Calculated properties

formula  space group  system  theory  remark  maximum traction under rigid separation (estimated at the r2SCAN peak-traction opening) [GPa]
beryllium telluride  F-43m, #216  cleavage along the (111) plane, cut between atomic planes 2.45 Å apart, with Be outermost on one side and Te on the other  PBEsol on rescaled r2SCAN geometries  not checked against measurements  13.5